DFT results

We ran PET-OMat-S (machine-learned potential) on Cr$_{4}$NiGaS$_{8}$ in F$\bar{4}$3m (remark: without LO-TO splitting) and found that its top zone-centre optical mode is 364 1/cm. We ran MACE-MPA-0 (machine-learned potential) on Ba2Rh2Si5Ge in Amm2 and found that its isotropic aggregate V$_{S}$ is 2.715 km/s and its Debye characteristic temperature from elastic data is 331.6 K. When aluminum orthoniobate in F$\bar{4}$3m (under 6 GPa pressure) is calculated with DFT (PBEsol), the lowest optical-branch frequency at the BZ center (negative for an imaginary mode) is -130.7 1/cm, the mean electronic dielectric constant ε$_{∞}$ is 2.315, the direction-averaged n(0) is 1.522 and the birefringence (n$_{e}$ − n$_{o}$) is 0.000. When PtZr$_{3}$SSe$_{7}$ in P3m1 is calculated with rVV10, the compression modulus is 38 GPa. We ran DFT (r2SCAN) on CsPbO$_{6}$I in P312 and found that its lowest optical-branch frequency at the BZ center (negative for an imaginary mode) is 52.88 1/cm. We ran PBEsol+DMFT on BaCd$_{2}$CuO$_{4}$ in Amm2 and found that its calculated energy band gap is 1.4 eV. We ran AM05 on ordered Zr$_{1.5}$Ti$_{0.5}$N$_{2}$O in Amm2 and found that its calculated energy band gap is 1.1 eV. When ordered In$_{0.5}$Al$_{0.5}$BP$_{2}$ in Pmm2 is calculated with PET-OMat-S (machine-learned potential), the Debye characteristic temperature from elastic data is 522.9 K.